Simulation summary

formula & case & functional & remark & harmonic free energy of adsorption at 10 Pa (200 °C) [eV] & harmonic free energy of adsorption at 10 Pa (300 °C) [eV] & harmonic free energy of adsorption at 10 Pa (400 °C) [eV] \\
\hline
Al(N(CH₃)₂)2(Me-amd)* on Al–Co-terminated CoAl(110) & Me-amd: N,N'-dimethylacetamidinate & optB88-vdW//rev-vdW-DF2 & the same calculation in rev-vdW-DF2 missed its lab check on binding energies & -0.45 & -0.08 & 0.29 \\